Simulation summary

β-silicon nitride (space group P63/m, #176), tin dopant on a silicon site (Sn_Si) / HSE06 (remark: further charges may be stable) / (0/2-) CTL above the VBM: 4.33 eV / (0/2-) CTL below the CBM: 1.44 eV
B4 zinc(II) oxide, indium-silver pair (In_Zn–Ag_Zn) / PBE0 / (+/0) CTL above the VBM: 1.14 eV